compound, symmetry, theory, largest atomic moment [μB], magnetisation [T], size of the spin polarisation at Fermi level [%], lead of parallel spins over the best other order [meV per magnetic atom]
rhombohedral Hf2NiAl3, R-3m, r2SCAN, 0.39, 0.00, 0.00, -12